With r2SCAN+rVV10, we obtain for the TiN/o-Hf0.5Zr0.5O2/TiN stack in short circuit ((001)-oriented Pca2_1 film, Ti-terminated (111) electrodes) (8 cation planes thick, ordered alloy, rock-salt TiN strained to fit the film, abrupt single-domain model, polarization counted from cubic fluorite, with 1/2 F added for each outermost cation at its top interface, polarized toward the top interface, at the interface that the polarization points toward) (remark: not checked against measurements; the film reconstructed here) an areal density of O(film)–Ti(electrode) contacts of 21.5 per nm², a shortest O(film)–Ti(electrode) distance of 2.07 Å, an average O(film)–Ti(electrode) bond length of 2.17 Å, an areal density of F(film)–Ti(electrode) contacts of 6.3 per nm², a shortest F(film)–Ti(electrode) distance of 2.09 Å and an average F(film)–Ti(electrode) bond length of 2.26 Å.